DFT results

r2SCAN run on ordered Cd0.25Zn0.75Se [Pmm2], neutral Se vacancy (VSe) (next to 1 Cd and 3 Zn), supercell size: 32 atoms, reference: pure elements finished: formation energy = 3.41 eV
TM run on CrTa8 [I4/mmm], neutral Ta vacancy (VTa) (14-fold site), 27-atom simulation cell, Ta-rich chemical potentials (remark: doubtful: it includes the strain energy of another functional's geometry) finished: formation energy = 4.12 eV
OFR2 run on HfTiN2 [I41/amd], neutral Ti vacancy, 32-atom cell, from the pure elements (remark: doubtful: it includes the strain energy of another functional's geometry) finished: formation energy = 2.42 eV
PET-OMat-S (machine-learned potential) run on Cu3PdLa2Ge4 [P-4m2], neutral Ge-on-Cu antisite defect (GeCu) (5-fold site), supercell size: 30 atoms, reference: pure elements finished: formation energy = 0.44 eV
TM run on CoCrHf [Amm2], neutral Cr vacancy (VCr) (next to 2 Co, 4 Cr and 6 Hf), supercell size: 36 atoms, reference: pure elements (remark: doubtful: it includes the strain energy of another functional's geometry) finished: formation energy = 2.96 eV
HSE06 run on TiSiC2 [P-4m2], neutral H interstitial (H_i), supercell size: 32 atoms, reference: pure elements (remark: doubtful: it includes the strain energy of another functional's geometry) finished: formation energy = 0.94 eV
MS1 run on AgNi2AsO6 [R3], neutral As vacancy, 40-atom cell, from the pure elements (remark: doubtful: it includes the strain energy of another functional's geometry) finished: formation energy = 6.94 eV
HSE06 run on HfGeSiN4 [I212121], neutral Ge vacancy (VGe), supercell size: 28 atoms, reference: pure elements (remark: doubtful: it includes the strain energy of another functional's geometry) finished: formation energy = 6.12 eV
PBEsol run on SnYMg14 [P-6m2], neutral Mg vacancy (VMg) (next to 12 Mg), supercell size: 32 atoms, reference: pure elements finished: formation energy = 1.12 eV
PET-OMat-S (machine-learned potential) run on IrLiNa2Cl6 [R3], neutral Ir vacancy (VIr), supercell size: 40 atoms, reference: pure elements finished: formation energy = 2.79 eV
SevenNet-l3i5 (machine-learned potential) run on WMnCa2N4 [Pmn21], neutral Mn-on-Ca antisite defect (MnCa), supercell size: 32 atoms, reference: pure elements finished: formation energy = 2.77 eV
MS-PBEl run on Al7CuNiPt3 [Amm2], neutral Al vacancy (VAl) (site 3 of 5), supercell size: 24 atoms, reference: pure elements (remark: doubtful: it includes the strain energy of another functional's geometry) finished: formation energy = 3.35 eV